Computed values

formula; space group; system; functional; remark; result; experimental value
monoclinic InAl2BN4; #6; on the lattice of GaAl2BN4; DFT (PBEsol); -; reciprocal of the direction-averaged inverse hole effective mass 0.925 m0; -
orthorhombic La4N2Te3; #58; -; DFT (PBE); -; "reciprocal of the direction-averaged inverse hole effective mass 0.726 m0; GH 25.93 GPa; Young's modulus E in the Hill approximation 66.43 GPa"; -
tetragonal Pb2ZrTiO6 (PZT 50/50); #99; -; DFT (PBEsol); -; reciprocal of the direction-averaged inverse hole effective mass 0.512 m0; -
trigonal PbCdS2; #156; -; DFT-LDA; doubtful; reciprocal of the direction-averaged inverse hole effective mass 0.616 m0; -
monoclinic LiAgF2; #8; -2.4% uniaxial strain along [100], other dimensions held; DFT (PBEsol); doubtful: the differences between the cells may be largely numerical noise or rounding; reciprocal of the direction-averaged inverse hole effective mass 7.180 m0; -
rhombohedral ordered Ge2.5Si0.5N4; #166; -; revPBE; -; reciprocal of the direction-averaged inverse hole effective mass 0.781 m0; -
Li8S3O; Pm-3m; +2.25% biaxial strain in the (001) plane; DFT (PBEsol); doubtful; reciprocal of the direction-averaged inverse hole effective mass 0.763 m0; -
orthorhombic HfZrGe2O8; #38; -; r2SCAN meta-GGA; doubtful; reciprocal of the direction-averaged inverse hole effective mass 1.630 m0; -
manganese titanate-II; -; -3% biaxial strain in the (0001) plane; r2SCAN meta-GGA; doubtful; reciprocal of the direction-averaged inverse hole effective mass 4.274 m0; -
WZ aluminum arsenide; -; -; DFT (PBEsol); -; "reciprocal of the direction-averaged inverse hole effective mass 0.290 m0; GH 38.88 GPa; Young's modulus E in the Hill approximation 98.84 GPa; elastic tensor component C11 129.8 GPa; elastic tensor component C12 48.93 GPa"; AlAs (F-43m): shear modulus 42.4 GPa, Young's modulus 116 GPa
monoclinic Ge11Si3; #8; -; DFT (PBEsol); -; reciprocal of the direction-averaged inverse hole effective mass 0.077 m0; -
monoclinic YScTaNbO8; #3; -; r2SCAN meta-GGA; -; reciprocal of the direction-averaged inverse hole effective mass 2.042 m0; -
LaBiLu2O6; P-3m1; -; DFT (PBE); -; reciprocal of the direction-averaged inverse hole effective mass 1.688 m0; -
Zr3Ge3N8; R3; -; DFT (PBE); doubtful; reciprocal of the direction-averaged inverse hole effective mass 1.181 m0; -
W2Mo2S7Se; -; atomically thin sheet; DFT (PBEsol); doubtful; reciprocal of the direction-averaged inverse hole effective mass 0.489 m0; -
La2PbHfO6; R-3; -; DFT (PBE); -; reciprocal of the direction-averaged inverse hole effective mass 0.964 m0; -
hexagonal yttrium orthoaluminate; -; -2.4% uniaxial strain along [1-100]; r2SCAN meta-GGA; -; "reciprocal of the direction-averaged inverse hole effective mass 1.241 m0; strain energy 4.009 meV/atom; applied uniaxial stress (σ > 0 for tension) -4.370 GPa"; -
BiSb3Se4Te2; Pm; -; PBE+D3(BJ); doubtful: the gap is so narrow that the bands may be inverted; reciprocal of the direction-averaged inverse hole effective mass 0.113 m0; -
orthorhombic Sc3TaO7; #20; -; mBJ; doubtful; reciprocal of the direction-averaged inverse hole effective mass 2.671 m0; -
orthorhombic ordered Sn0.25Si0.75O2; #71; -; DFT (PBE); -; reciprocal of the direction-averaged inverse hole effective mass 1.371 m0; -
orthorhombic ordered Mo0.75W0.25Se2; #44; +2.4% biaxial strain in the (010) plane; GFN1-xTB (tight binding); -; "reciprocal of the direction-averaged inverse hole effective mass 0.897 m0; strain energy 11.12 meV/atom; average in-plane normal stress (+ tensile, − compressive) 3.640 GPa"; -
K2MgSnF6; C2/m; -; DFT (PBE); doubtful; reciprocal of the direction-averaged inverse hole effective mass 3.287 m0; -
rhombohedral TiSn3S8; #166; -; DFT (PBE); -; "reciprocal of the direction-averaged inverse hole effective mass 0.998 m0; GH 23.22 GPa; Young's modulus E in the Hill approximation 57.85 GPa; elastic tensor component C11 69.80 GPa; elastic tensor component C12 21.21 GPa"; -
monoclinic ordered Sc0.5In0.5N; #12; -0.8% uniaxial strain along [001]; DFT (PBE); doubtful: the differences between the cells may be largely numerical noise or rounding; reciprocal of the direction-averaged inverse hole effective mass 0.546 m0; -